[LDA] erbium-doped wurtzite AlN (33.3% of cation sites), single-domain, fully relaxed Al32Er16N48 supercell, one special quasi-random structure (remark: not checked against measurements): e33 piezoelectric coefficient = 2.26 C/m², e31 piezoelectric coefficient = -0.80 C/m², e15 piezoelectric coefficient = -0.38 C/m², e31,f = -2.13 C/m²
[LDA] wurtzite AlN co-doped with Ca (4.17% of cation sites) and Ta (2.08% of cation sites), single-domain, fully relaxed Al45Ca2TaN48 supercell, one special quasi-random structure (remark: not checked against measurements): e33 piezoelectric coefficient = 1.76 C/m², e31 piezoelectric coefficient = -0.67 C/m², e15 piezoelectric coefficient = -0.37 C/m², e31,f = -1.31 C/m²
[r2SCAN] polar orthorhombic (Pca21) ZrO2 with Ca on 3.12% of the cation sites and compensating vacancies on 1.56% of the O sites, (001)-oriented film, ε = +1% (biaxial), one Zr31CaO63 special quasirandom structure, monodomain, x1 along the long cell axis, x3 along P referenced to fluorite (remark: not checked against measurements): e33 piezoelectric coefficient = -1.62 C/m², e31 piezoelectric coefficient = -2.28 C/m², e32 piezoelectric coefficient = -1.96 C/m², e15 piezoelectric coefficient = -0.41 C/m², e24 piezoelectric coefficient = 0.61 C/m²
[LDA] cation–anion codoped Pca2₁ ZrO2 (Ta on 3.12% of cation sites, N on 1.56% of anion sites), zero external stress, one Zr31TaO63N SQS supercell, one domain, index 1 for the long axis and 3 for the polar axis, pointing along P relative to fluorite (remark: not checked against measurements): e33 piezoelectric coefficient = -1.71 C/m², e31 piezoelectric coefficient = -1.28 C/m², e32 piezoelectric coefficient = -1.73 C/m², e15 piezoelectric coefficient = -0.21 C/m², e24 piezoelectric coefficient = 0.79 C/m²
[PBEsol] polar orthorhombic (Pca21) Hf0.5Zr0.5O2 with La on 6.25% of the cation sites and compensating vacancies on 1.56% of the O sites, (001)-oriented film, ε = +1% (biaxial), one Hf15Zr15La2O63 special quasirandom structure, monodomain, x1 along the long cell axis, x3 along P referenced to fluorite (remark: not checked against measurements): e33 piezoelectric coefficient = -1.73 C/m², e31 piezoelectric coefficient = -2.05 C/m², e32 piezoelectric coefficient = -1.73 C/m², e15 piezoelectric coefficient = -0.45 C/m², e24 piezoelectric coefficient = 0.57 C/m²
[PBEsol] w-AlN:B with B at 25% of cation sites, located in every other (0001) cation plane, Al36B12N48 supercell, cell relaxed to zero stress, no domain walls (remark: not checked against measurements): e33 piezoelectric coefficient = 1.61 C/m², e31 piezoelectric coefficient = -0.44 C/m², e15 piezoelectric coefficient = -0.31 C/m², e31,f = -0.92 C/m²
[LDA] polar orthorhombic (Pca21) Hf0.5Zr0.5O2 with Sn on 6.25% of the cation sites, (001) film at 0% biaxial strain, one quasi-random Hf15Zr15Sn2O64 cell, single domain, axis 1 the long one and 3 along the polarization as counted from fluorite (remark: not checked against measurements): e33 piezoelectric coefficient = -1.77 C/m², e31 piezoelectric coefficient = -1.58 C/m², e32 piezoelectric coefficient = -1.60 C/m², e15 piezoelectric coefficient = -0.23 C/m², e24 piezoelectric coefficient = 0.66 C/m²
[LDA] wurtzite GaN with B on 4.17% of the cation sites, (0001) film at -1% biaxial strain, one quasi-random Ga46B2N48 cell, single domain (remark: not checked against measurements): e33 piezoelectric coefficient = 0.66 C/m², e31 piezoelectric coefficient = -0.55 C/m², e15 piezoelectric coefficient = -0.36 C/m², e31,f = -0.71 C/m²
[PBEsol] Pca2_1 ZrO2:(Gd,Ge) with 12.5% Gd and 6.25% Ge on the cation sublattice and 3.12% charge-compensating V_O on the O sublattice, zero external stress, one Zr26Gd4Ge2O62 SQS supercell, one domain, index 1 for the long axis and 3 for the polar axis, pointing along P relative to fluorite (remark: not checked against measurements; the polar phase is strongly distorted; functionals disagree widely): e33 piezoelectric coefficient = -0.74 C/m²
[r2SCAN] wurtzite Al0.75Sc0.25N with Zn on 2.08% of the cation sites and O on 2.08% of the anion sites, stress-free, one quasi-random Al35Sc12ZnN47O cell, single domain (remark: not checked against measurements): e33 piezoelectric coefficient = 2.16 C/m², e31 piezoelectric coefficient = -0.69 C/m², e15 piezoelectric coefficient = -0.27 C/m², e31,f = -1.78 C/m²
[LDA] wurtzite Al0.67Sc0.33N co-doped with Mg (4.17% of cation sites) and Hf (4.17% of cation sites), single-domain, fully relaxed Al28Sc16Hf2Mg2N48 supercell, one special quasi-random structure (remark: not checked against measurements): e33 piezoelectric coefficient = 3.20 C/m², e31 piezoelectric coefficient = -0.85 C/m², e15 piezoelectric coefficient = -0.24 C/m², e31,f = -3.78 C/m²
[LDA] polar orthorhombic (Pca21) Hf0.5Zr0.5O2 with Sr on 3.12% of the cation sites and compensating vacancies on 1.56% of the O sites, (111)-oriented film, ε = -1% (biaxial), one Zr16Hf15SrO63 special quasirandom structure, monodomain, x1 along the long cell axis, x3 along P referenced to fluorite (remark: not checked against measurements): e33 piezoelectric coefficient = -1.88 C/m², e31 piezoelectric coefficient = -0.96 C/m², e32 piezoelectric coefficient = -1.71 C/m², e15 piezoelectric coefficient = -0.11 C/m², e24 piezoelectric coefficient = 0.68 C/m²